Computed values

Formula & Symmetry & System & Method & Remark & Result \\
\hline
thorium rhodium silicide ThRh₂Si₂ & I4/mmm, #139 & Ga_Si, 1 in 10 & DFT-r2SCAN & - & N(E) within ~0.4 eV of E_F 0.508 states/eV per atom \\
TiSnSe4 & P2/m & P substituting for Se (next to 1 Sn and 2 Ti), 1 in 16 & DFT (LDA) & - & N(E) within ~0.4 eV of E_F 0.341 states/eV per atom \\
B1 lanthanum arsenide & - & - & DFT-PBEsol & - & N(E) within ~0.4 eV of E_F 0.172 states/eV per atom \\
strontium zinc antimonide Sr₃Zn₄Sb₄ & C2/m, #12 & neutral V_Sr (17-fold site), 33-atom cell & DFT-PBE & - & N(E) within ~0.4 eV of E_F 0.331 states/eV per atom \\
MgCu2-type CaAl₂ & - & neutral V_Al, 24-atom cell & DFT-PBEsol & - & N(E) within ~0.4 eV of E_F 0.500 states/eV per atom \\
barium tantalum oxide BaTaO₃ & Pm3̄m, #221 & - & DFT-PBE & - & N(E) within ~0.4 eV of E_F 0.236 states/eV per atom \\
intermetallic SrHfNi₂Bi₂ & R3m, #160 & Al_Ni (4-fold site), 12.5% Al & AM05 & - & N(E) within ~0.4 eV of E_F 0.355 states/eV per atom \\
hexagonal gallium(II) telluride & P6₃/mmc, #194 & Zn_Ga, 1 in 16 & PBE+D3(BJ) & - & N(E) within ~0.4 eV of E_F 0.097 states/eV per atom \\
intermetallic IrCoCu₂Al₄ & Cmm2, #35 & neutral V_Co, 32-atom cell & DFT (LDA) & - & N(E) within ~0.4 eV of E_F 0.189 states/eV per atom \\
calcium zinc antimonide CaZn₂Sb₂ & P3̄m1, #164 & Te_Sb, 1 in 12 & vdW-DF-cx & - & N(E) within ~0.4 eV of E_F 0.160 states/eV per atom \\
B2 ruthenium aluminide & Pm3̄m, #221 & neutral Bᵢ, 32-atom cell & DFT-PBEsol & - & N(E) within ~0.4 eV of E_F 0.599 states/eV per atom \\
dimolybdenum carbide (Mo₂C) & Pbcn, #60 & - & BLYP & - & N(E) within ~0.4 eV of E_F 0.590 states/eV per atom \\
HfTiSe₂Te₂ & P3m1, #156 & neutral Te_Se (next to 3 Ti), 24-atom cell & rev-vdW-DF2 & - & N(E) within ~0.4 eV of E_F 0.312 states/eV per atom \\
Nb2CAs MAX phase & P63/mmc & neutral Nb vacancy, 32-atom cell & vdW-DF-C09 & - & N(E) within ~0.4 eV of E_F 0.298 states/eV per atom \\
NbSi₃C₄ & P3m1, #156 & N_C (site 2 of 4), 1 in 16 & BLYP & - & N(E) within ~0.4 eV of E_F 0.243 states/eV per atom \\
W₃MoS₄Te₄ & Pm, #6 & - & PBE+D3(BJ) & doubtful & N(E) within ~0.4 eV of E_F 0.290 states/eV per atom \\
tantalum tungsten sulfide TaWS₄ & P6̄m2, #187 & - & DFT (LDA) & - & N(E) within ~0.4 eV of E_F 0.344 states/eV per atom \\
SrAg2 & Imma & - & DFT-PBEsol & - & N(E) within ~0.4 eV of E_F 0.397 states/eV per atom \\
intermetallic NiPtMn₂ & I4/mmm, #139 & - & DFT-r2SCAN & not the ground state & N(E) within ~0.4 eV of E_F 0.313 states/eV per atom; spin polarization near the Fermi level -7.31 %; largest atomic spin magnetic moment 3.953 μ_B \\
TiHf₂C₂N & I4mm, #107 & - & RPBE & - & N(E) within ~0.4 eV of E_F 0.239 states/eV per atom \\
CoNiSi4 & R-3m & neutral Ni-on-Co antisite, 24-atom cell & DFT-PBE & doubtful: the average over energy may be far from the value at the Fermi level itself, and can even change the other way & N(E) within ~0.4 eV of E_F 0.180 states/eV per atom \\
Nb₄AsP₃ & Cm, #8 & under +1% of biaxial strain in the (001) plane ({101} on the underlying tetragonal axes) & DFT-r2SCAN & - & N(E) within ~0.4 eV of E_F 0.218 states/eV per atom \\
AlCu & R-3m & - & LDA (VWN) & - & N(E) within ~0.4 eV of E_F 0.338 states/eV per atom \\
1T-platinum diselenide & - & P_Se, 8.33% P & DFT-r2SCAN & doubtful: the average over energy may be far from the value at the Fermi level itself, and can even change the other way & N(E) within ~0.4 eV of E_F 0.184 states/eV per atom \\